Na2Li2Ca4SbAsP2 (Pm) was studied in GGA-PBEsol, where its longitudinal acoustic velocity (polycrystalline average) equals 4.893 km s⁻¹, its v_t (polycrystal) equals 2.692 km s⁻¹ and its Debye temperature (elastic) equals 302.5 K.
Within PET-OMat-S (machine-learned potential), ScZrRuRh (F4̄3m) is found to have a longitudinal acoustic velocity (polycrystalline average) of 5.387 km s⁻¹, a v_t (polycrystal) of 2.768 km s⁻¹ and a Debye temperature (elastic) of 357.4 K.
Within GGA-PBEsol, TiNb₃Al₄ (Pm) is found to have a longitudinal acoustic velocity (polycrystalline average) of 6.511 km s⁻¹, a v_t (polycrystal) of 3.496 km s⁻¹ and a Debye temperature (elastic) of 458.2 K.
Sc₂AlSi₂ (Immm) was studied in GGA-PBEsol, where its longitudinal acoustic velocity (polycrystalline average) equals 7.752 km s⁻¹, its v_t (polycrystal) equals 4.607 km s⁻¹ and its Debye temperature (elastic) equals 588.7 K.
Within PET-OMAD-S (machine-learned potential), pyrite-type IrO₂ is found to have a longitudinal acoustic velocity (polycrystalline average) of 6.308 km s⁻¹, a v_t (polycrystal) of 3.428 km s⁻¹ and a Debye temperature (elastic) of 536.9 K.
TaNb₆In (Pm3̄) was studied in SevenNet-0 (machine-learned potential), where its longitudinal acoustic velocity (polycrystalline average) equals 4.949 km s⁻¹, its v_t (polycrystal) equals 2.336 km s⁻¹ and its Debye temperature (elastic) equals 292.5 K.
Within GGA-PBEsol, HfNb₃Sn₂ (Amm2) (remark: doubtful: it relaxed to a cell whose proportions differ from the given one's by over 8%) is found to have a longitudinal acoustic velocity (polycrystalline average) of 5.054 km s⁻¹, a v_t (polycrystal) of 2.767 km s⁻¹ and a Debye temperature (elastic) of 342.8 K.
Within GGA-PBEsol, Y₃BiO₄Se₂ (Amm2) is found to have a longitudinal acoustic velocity (polycrystalline average) of 4.478 km s⁻¹, a v_t (polycrystal) of 2.274 km s⁻¹ and a Debye temperature (elastic) of 293.0 K.
FrCsRb₂Pt₂H₄ (Amm2) was studied in GGA-PBEsol, where its longitudinal acoustic velocity (polycrystalline average) equals 1.994 km s⁻¹, its v_t (polycrystal) equals 1.021 km s⁻¹ and its Debye temperature (elastic) equals 118.0 K.
Within r²SCAN, Ba4Tl3InSb4 (Cm) is found to have a longitudinal acoustic velocity (polycrystalline average) of 2.877 km s⁻¹, a v_t (polycrystal) of 1.642 km s⁻¹ and a Debye temperature (elastic) of 160.5 K.
Within PET-OMat-S (machine-learned potential), Nb₂CrMn (Fm3̄m) is found to have a longitudinal acoustic velocity (polycrystalline average) of 5.997 km s⁻¹, a v_t (polycrystal) of 2.957 km s⁻¹ and a Debye temperature (elastic) of 403.4 K.
Within SevenNet-0 (machine-learned potential), TaPtAl (F4̄3m) is found to have a longitudinal acoustic velocity (polycrystalline average) of 4.233 km s⁻¹, a v_t (polycrystal) of 1.601 km s⁻¹ and a Debye temperature (elastic) of 203.9 K.
SrCaAg2Cu2Si4 (C222) was studied in HSE, where its longitudinal acoustic velocity (polycrystalline average) equals 5.306 km s⁻¹, its v_t (polycrystal) equals 3.070 km s⁻¹ and its Debye temperature (elastic) equals 384.1 K.
CoAu₅ (Cmmm) was studied in GGA-PBEsol (remark: not the ground state), where its longitudinal acoustic velocity (polycrystalline average) equals 3.394 km s⁻¹, its v_t (polycrystal) equals 1.209 km s⁻¹ and its Debye temperature (elastic) equals 162.0 K.
Mo2WAl (Fm-3m) was studied in EAM (force field), where its longitudinal acoustic velocity (polycrystalline average) equals 5.375 km s⁻¹, its v_t (polycrystal) equals 2.796 km s⁻¹ and its Debye temperature (elastic) equals 366.9 K.
Within GGA-PBEsol, La6Al2NO (Fm-3m) is found to have a longitudinal acoustic velocity (polycrystalline average) of 4.606 km s⁻¹, a v_t (polycrystal) of 2.647 km s⁻¹ and a Debye temperature (elastic) of 299.6 K.